Computed values

MACE-MPA-0 (machine-learned potential) gives ordered Sn0.2Si0.8C (Imm2) (biaxially strained by +0.5% in the (001) plane) a strain energy per atom of 0.582 meV/atom and a mean in-plane stress (negative in compression) of 1.610 GPa.

DFT-PBEsol gives Cd5SSe4 (R3m) (+2% biaxial strain in the (001) plane) a strain energy per atom of 5.483 meV/atom and a mean in-plane stress (negative in compression) of 1.716 GPa.

DFT-PBEsol gives strontium scandium tantalum oxide (Sr2ScTaO6) (C2/c) (+1.5% (001) biaxial strain, out-of-plane dimension fixed) a strain energy per atom of 6.714 meV/atom and a mean in-plane stress (negative in compression) of 5.434 GPa.

DFT-PBE predicts that Sc4InGaN6 (C2/m) (-4.5% biaxial strain in the (001) plane) has a strain energy per atom of 59.36 meV/atom and a mean in-plane stress (negative in compression) of -20.38 GPa.

MACE-MPA-0 (machine-learned potential) gives Mn3SSe2 (C2/m) (biaxially strained by +1.5% in the (010) plane) a strain energy per atom of 2.667 meV/atom and a mean in-plane stress (negative in compression) of 1.490 GPa.

rev-vdW-DF2 predicts that ordered W0.5Mo0.5Te2 (P-6m2) (+3% (0001) biaxial strain, out-of-plane dimension fixed) has a strain energy per atom of 20.39 meV/atom and a mean in-plane stress (negative in compression) of 4.186 GPa.

PET-OMAD-S (machine-learned potential) predicts that tantalum vanadium nitride (TaVN2) (Pmm2) ([100] axis strained uniaxially by -3%) has a strain energy per atom of 19.84 meV/atom and a σ (uniaxial, tension positive) of -22.48 GPa.

Buckingham (force field) gives anatase TiO2 ([110] axis strained uniaxially by -1%) a strain energy per atom of 0.571 meV/atom and a σ (uniaxial, tension positive) of -1.606 GPa.

PET-OMat-S+D3(BJ) (machine-learned potential) gives lanthanum scandium aluminum oxide (LaScAl2O6) (Imm2) (biaxially strained by +4.5% in the (010) plane) a strain energy per atom of 43.14 meV/atom and a mean in-plane stress (negative in compression) of 13.87 GPa.

DFT-PBE predicts that ordered Sn0.125Ge0.875 (Pmm2) (biaxially strained by -0.8% in the (001) plane) has a strain energy per atom of 1.517 meV/atom and a mean in-plane stress (negative in compression) of -1.113 GPa.

DFT-PBEsol predicts that TaP (I41md) (-0.8% uniaxial strain along [100]) has a strain energy per atom of 0.835 meV/atom and a σ (uniaxial, tension positive) of -2.063 GPa.

DFT-PBEsol predicts that monoclinic ZrO2 (P21/c) (biaxially strained by -2% in the (001) plane) has a strain energy per atom of 11.89 meV/atom and a mean in-plane stress (negative in compression) of -8.076 GPa.

GFN1-xTB (tight binding) gives PbSi5C6 (P3m1) (-3.6% (0001) biaxial strain, out-of-plane dimension fixed) a strain energy per atom of 50.44 meV/atom and a mean in-plane stress (negative in compression) of -19.95 GPa.

rev-vdW-DF2 gives ordered In0.25Ga0.75Se (Cm) (biaxially strained by +0.8% in the (100) plane) a strain energy per atom of 0.851 meV/atom and a mean in-plane stress (negative in compression) of 0.725 GPa.

PET-OMAD-S (machine-learned potential) predicts that a two-dimensional structure of thallium bromide (TlBr) (+1.6% equibiaxial in-plane strain) has a strain energy per atom of 2.493 meV/atom and a mean in-plane 2D stress (positive = tensile) of 0.457 N/m.

Stillinger-Weber (force field) gives Zn4S2SeTe (P3m1) (+1.5% uniaxial strain along [0001]) a strain energy per atom of 1.532 meV/atom and a σ (uniaxial, tension positive) of 1.418 GPa.